DFT results

* c-Si, Au on a lattice site paired with an O interstitial (Au_Si–Oᵢ), q = +1, point group Cs: RPBE at r2SCAN's lattice mean bond length d_O–Si from the defect O to its 2 nearest Si atoms (64-atom host supercell, 1×1×1 k-mesh) 1.648 Å